DFT results

Calculations on a sheet of Hf3ZrS8 (P2/m) (1 layer) with HSE06@PBE yield an electron affinity of 4.78 eV.
Calculations on the (010) surface of AgGaSeTe (Cc) (4.3 Å film) with HSE06@PBE yield an electron affinity of 3.45 eV.